Simulation summary

* Ru diffusion along the coincidence interface of Cu(111) with Ti(0001), matched at 4:3 surface cells, rotated by 30°, Ti strained by -0.6% and -0.6%: PBEsol (remark: the same calculation in r2SCAN missed its lab check; an idealized interface; metastable, as the host can rebuild around the defect; the defect probably lies lower away from the interface) migration barrier of the Ru interstitial or interstitialcy (along [-101]) 0.15 eV, migration barrier of the Ru interstitial or interstitialcy (along [1-21]) 0.15 eV